An O atom (neighbours Ga at 1.91 Å (which has 4 O), Zn at 1.93 Å (4 O), Zn at 2.13 Å (4 O), In at 2.18 Å (3 O); 2.52 Å from the defect) at an O vacancy (charge 0; the missing O was bonded to 3 In and 1 Zn; nearest metals In at 1.3 Å, In at 2.1 Å, Zn at 2.2 Å, In at 2.9 Å and Ga at 3.0 Å) in amorphous InGaZnO4 was studied in r²SCAN (remark: such values missed their lab check; a learned potential made the glass), where its ¹⁷O C_Q equals 2.16 MHz and its η_Q equals 0.71. Within r2SCAN-D4//ωB97X-D3(BJ), the gas-phase dissociative electron attachment e⁻ + Hguan → (CH3)2NC(NH)NCH(CH3)2 + iPr⁻ (parent molecule: N,N'-diisopropyl-N'',N''-dimethylguanidine) (remark: not checked against measurements) is found to have a 0 K thermochemical limit for the reaction of 3.31 eV. Within transition-state theory on r2SCAN+rVV10, the reaction O-H* + Hf(NMe2)4 → O-Hf(NMe2)3* + HNMe2 (Hf(NMe2)4 = tetrakis(dimethylamido)hafnium) at a full inhibitor layer of benzotriazole (bound by benzotriazole + OH* → C6H4N3* + H2O; 2.1 per nm²), less one molecule per cell, on a-SiO₂ (4.1 OH/nm²) (surface cell area 1.45 nm², p = 10 Pa) (remark: not checked against measurements; one patch of a glass that a learned potential made; the reference layer relaxed to a lower form; the slab has a lower form; with estimated vibrations) is found to have a log10(ν / s⁻¹) of the reaction out of the adsorbed state at 250 °C of 13.1 and a log10 of the surface reaction rate constant relative to the adsorbed state, k in s⁻¹, T = 250 °C of 9.1. the gas-phase dissociation TeHBr → TeBr + H was studied in CCSD(T)//ωB97X-D3(BJ) (remark: not checked against measurements), where its bond strength (BDE, 0 K) equals 2.55 eV. An O atom (bonded to 4 In; 3.72 Å from the defect) at interstitial H (charge +1; as a hydroxyl; nearest metals Ga at 2.6 Å, In at 2.6 Å, In at 2.6 Å, In at 3.0 Å and Zn at 3.2 Å) in amorphous In-Ga-Zn oxide (In:Ga:Zn = 3:1:1) was studied in r²SCAN (remark: not checked against measurements; a learned potential made the glass; without the cell's charged background, about 0.2 eV higher per unit of positive charge; with the core hole its sign may differ), where its initial-state O 1s binding energy relative to the average for oxygen in the defect-free film equals 0.14 eV and its ΔE_B(O 1s, initial state) with respect to the same site in the defect-free cell equals 0.11 eV. oxygen vacancy near the interface of silicon (001) with HfO₂ (HfO₂/Si(001) interface 1 (upper Si face), 1.1 Å into the a-HfO₂, site coordinated by 2 Hf and 1 Si) was studied in HSE (remark: one site in one model; shallow levels aren't counted), where its thermodynamically stable charge state across the entire band gap of Si equals 0.00 e. silicon-doped wurtzite AlN (18.8% of the cation sites) with 6.25% compensating cation vacancies (fully relaxed Al₃₆Si₉N₄₈ supercell, one special quasi-random structure) was studied in r2SCAN+rVV10 (remark: this method missed its lab check), where its high-frequency dielectric constant perpendicular to the c axis equals 4.19 and its electronic dielectric constant along [0001] equals 4.36. RuO4 adsorbed on a free monolayer of MoS2 (coverage 0.72 per nm², intact) was studied in RPBE-D3//r2SCAN+rVV10 (remark: not checked against measurements), where its adsorbate binding energy E_b (more negative = stronger binding) equals -0.44 eV. Within CCSD(T)//ωB97X-D3(BJ), the gas-phase dissociation ZrCpH2 → ZrH2 + Cp (remark: not checked against measurements) is found to have a bond strength (BDE, 0 K) of 4.86 eV. The reaction Mo(cht)(CO)3 → C10H7MoO3* + H* (by C-H scission; Mo(cht)(CO)3 = tricarbonyl(cycloheptatriene)molybdenum) on bare C54-TiSi₂(001) slab (surface cell area 1.57 nm², p = 10 Pa) was studied in transition-state theory on optB88-vdW//r2SCAN+rVV10 (remark: r2SCAN+rVV10 missed its lab check on sticking probabilities; a lower path may exist; a lower, reacted state exists; assumes that the H is carried off; includes a rearrangement of the surface; other bonds change too; the adsorbed molecule has a nearly broken bond; the slab has a lower form), where its log10 of the site-normalized net reaction rate in s⁻¹ at 150 °C, with competing channels neglected equals -2.5, its log10 of the site-normalized net reaction rate in s⁻¹ at 250 °C, with competing channels neglected equals 0.0, its log10 of the site-normalized net reaction rate in s⁻¹ at 350 °C, with competing channels neglected equals 1.7 and its log10 of the site-normalized net reaction rate in s⁻¹ at 450 °C, with competing channels neglected equals 2.9. gaseous SiPhF3 (name: trifluoro(phenyl)silane) was studied in ωB97X-D3(BJ), where its E_ZPE equals 2.771 eV. The reaction Cu* + 2 HCl(g) + NH3(g) → CuCl2(NH3)(g) + H2(g) at the added Cu atom (originally bonded to 3 Cu) on adatom-bearing Cu(111) (surface area of 1.37 nm² per cell) was studied in RPBE//r2SCAN+rVV10 (remark: not checked against measurements), where its overall reaction energy, normalized per atom removed equals -0.58 eV. A Cl atom (bonded to Zr, and to Si of the surface; one of 3 alike) of intact adsorbed ZrCl4 on bare (0001)-oriented β-Si₃N₄ surface (surface concentration Γ = 0.67 nm⁻²) was studied in PBEsol ΔSCF on r2SCAN+rVV10 geometries (remark: its lab check passed, but had no case like this; the surface is metastable, as it has a lower form), where its Cl 2p3/2 core ionization energy (relative to the vacuum level of the surface with no adsorbate, calibrated using one experimental peak) equals 205.37 eV. Within r2SCAN+rVV10 with spin–orbit coupling, Nb on W's site beside N on Se's site in free-standing monolayer 2H-WSe2 (remark: such values missed their lab check) is found to have a (0/1-) level relative to the valence band maximum of 0.46 eV, a (0/1-) level's depth below the conduction band minimum of 0.95 eV, an absolute (0/-1) transition level (vacuum level = 0) of -4.62 eV, a (1-/2-) level relative to the valence band maximum of 1.42 eV, a (1-/2-) level's depth below the conduction band minimum of -0.01 eV and an absolute (-1/-2) transition level (vacuum level = 0) of -3.66 eV. Within r2SCAN with HSE06 band edges, Ga-site C in α-Ga₂O₃ (remark: this method missed its lab check) is found to have an upper limit of the stable charge-state range of 1 e and a lower limit of the stable charge states of 0.00 e. Within r²SCAN, gallium-doped ZrO₂ in the polar Pca2_1 phase, Ga on 6.25% of cation sites with compensating V_O on 1.56% of O sites ((001) film, -2% biaxial strain, one Zr₃₀Ga₂O₆₃ SQS) (remark: not checked against measurements) is found to have a one third of the trace of the static dielectric tensor at fixed strain of 27.2, a low-frequency dielectric constant along the growth direction at constant strain of 35.2, a mean optical dielectric constant of 4.98, an ε_11^S (static, a = long axis) of 20.8, a clamped static relative permittivity along b of 25.6 and a static relative permittivity ε_r along the polar c-axis at constant strain of 35.2. gaseous OCH3 (name: methoxy radical) was studied in PBE0-D3(BJ)//ωB97X-D3(BJ) (remark: this method's mean absolute error is over its lab check's limit), where its EA (adiabatic) equals 1.37 eV. Within r²SCAN, H interstitial in amorphous In-Ga-Zn-O (In:Ga:Zn = 1:4:1) (-1 charge state, H–In bond length 1.83 Å, shortest H···O distance 2.66 Å) (remark: a learned potential made the glass; this method's wavenumbers just missed their lab check) is found to have a highest hydrogen mode frequency, harmonic of 1466 cm-1 and a Bader net charge on hydrogen of -0.45 e. Heusler Cu2HfAl [Fm-3m] was studied in r²SCAN (remark: not checked against measurements), where its S_F, summed over both spins equals 25.9 Å⁻², its average carrier speed at the Fermi level equals 8.20 ×10⁵ m/s and its DOS at E_F equals 0.286 states/(eV atom). AlHCp adsorbed on Al/Ir-terminated IrAl(110) was studied in rev-vdW-DF2, where its d(Al_ads–Ir_surf), shortest equals 2.54 Å, its shortest adsorbate-surface Al-Al bond length equals 2.57 Å, its d(C_ads–Ir_surf), shortest equals 2.22 Å, its d(C_ads–Al_surf), shortest equals 2.27 Å, its longest C–C bond in the adsorbed species equals 1.52 Å and its intra-adsorbate Al–C bond length equals 2.22 Å. Within ωB97X-D3(BJ), gaseous CuCl(N2)⁺ (doublet, cation of: chloro(dinitrogen)copper) is found to have an E_ZPE of 0.226 eV. gaseous Ga(PMe3)Cl3 (from the crystal with space group P21/m, 2 formula units per primitive cell, hypothetical packing copied from the Al analogue) was studied in rev-vdW-DF2, where its magnitude of the molecular dipole equals 8.51 D, its harmonic wavenumber of the lowest-frequency vibrational mode equals 24 cm-1, its average gallium–chlorine bond length equals 2.180 Å and its average gallium–phosphorus bond length equals 2.385 Å. Within r2SCAN+rVV10, MoCl5 adsorbed on a full inhibitor layer of (dimethylamino)trimethylsilane (bound by SiMe3(NMe2) + H* → SiC3H9* + C2H7N; 3.0 per nm²) on hydroxylated m-ZrO₂(-111) surface (4.5 bridging OH/nm²) (A = 1.33 nm² per cell) (remark: not checked against measurements) is found to have a molecular E_ads, negative for exothermic adsorption of -0.42 eV. As-site N adjacent to an As-site vacancy in zincblende GaAs [#216] (charge 0, spin 1/2, about C1 symmetry, nucleus: Ga with 4 As at 2.45 to 2.46 Å, 4.09 Å from the atom with the most spin) was studied in r2SCAN on HSE06 geometries (remark: this charge is never the stable one; the isotropic part lacks core polarization; in a test radical the isotropic part was over 25% off the all-electron value), where its A_iso(⁶⁹Ga) equals 89.4 MHz and its anisotropic part (A∥ − a_iso)/2 of the ⁶⁹Ga hyperfine interaction equals 5.32 MHz. RuO_ads on ruthenium (10-15) was studied in rev-vdW-DF2, where its net QTAIM charge on the adsorbate equals -0.60 e, its change in work function due to adsorption of one adsorbate per 1.35 nm² equals 0.18 eV and its highest harmonic vibrational frequency of the adsorbate equals 565 cm-1. Within r²SCAN, Hf₀.₅Zr₀.₅O₂ in the tetragonal P42/nmc structure with Nd replacing 18.8% of the cations, charge-balanced by vacancies on 4.69% of the O sites (fully relaxed Hf₁₃Zr₁₃Nd₆O₆₁ supercell, one special quasi-random structure) (remark: not checked against measurements; the tetragonal cell is distorted, and is tetragonal only on average; nearer to cubic than to tetragonal) is found to have a shortest edge length of the pseudo-cubic unit cell of 5.176 Å, a b_pc (a_pc ≤ b_pc ≤ c_pc) of 5.187 Å and a maximum pseudocubic lattice parameter of 5.208 Å. the reaction Ru(tmm)(CO)3* → Ru(CH2C(CH)CH2)(CO)3* + H* on Al-terminated RuAl(100) (tmm: trimethylenemethane) was studied in r2SCAN+rVV10//rev-vdW-DF2 (remark: this method puts whole depositions too far uphill), where its ΔE_rxn (species adsorbed separately) equals -1.12 eV. the reaction WCl6(g) + 5 SiH3CH3(g) → WSi2(s) + 3 SiCl2(g) + 15/2 H2(g) + 5 CH3(g) was studied in ωB97M(2) with measured sublimation enthalpies and rev-vdW-DF2's formation energy of the solid (remark: the same calculation in ωB97M-V missed its lab check), where its ΔH_rxn(298 K) equals 9.55 eV. a 6-atom Ta cluster on Si(111), with one CH3 on each top Si atom (lowest form found, unreacted with the surface) was studied in rev-vdW-DF2 (remark: the same calculation in r2SCAN+rVV10 missed its lab check; rests on an intact structure that is metastable against reacting with the surface), where its energy cost of dividing into two surface-bound clusters with 4 and 2 atoms equals 7.08 eV and its energy cost of dividing into two surface-bound clusters with 3 and 3 atoms equals 7.48 eV. A free-standing 2.35 nm thick (110) film of Nb [Im-3m] (10 atomic layers, 300 K, current along [001]) was studied in PBEsol + non-self-consistent spin-orbit coupling on rescaled r2SCAN geometries (remark: not checked against measurements), where its ballistic conductance per unit width for a Fermi level shift of -0.2 eV equals 57.0 G₀/nm, its ballistic conductance per unit width for a Fermi level shift of -0.1 eV equals 54.7 G₀/nm, its ballistic conductance per unit width for a Fermi level shift of +0.1 eV equals 48.8 G₀/nm and its ballistic conductance per unit width for a Fermi level shift of +0.2 eV equals 45.1 G₀/nm. Ti on Hf's site in HfZrO4 [Pc] (polar orthorhombic phase, Hf and Zr in alternate (001) planes, charge +1, spin 1/2, about C1 symmetry, nucleus: O with 2 Hf at 2.06 to 2.12 Å and 1 Zr at 2.18 Å, 2.72 Å from the atom with the most spin) was studied in HSE (remark: a lower, rearranged state exists), where its p-orbital spin population in the atom's PAW sphere equals 0.032 electrons. polar orthorhombic (Pca21) HfO2 with Y on 6.25% of the cation sites, Sc on 6.25% of the cation sites and compensating vacancies on 3.12% of the O sites (stress-free, one quasi-random Hf28Y2Sc2O62 cell, uniform polarization reversal through the tetragonal structure) was studied in GGA-PBEsol (remark: not checked against measurements), where its transition-state energy for polarization switching, relative to the initial polar state equals 41.5 meV per formula unit, its energy of the switched state referenced to the as-built state, dopants staying on the same sites equals 16.6 meV per formula unit and its spontaneous polarization P_s (half the switched charge along c) equals 45.4 μC/cm².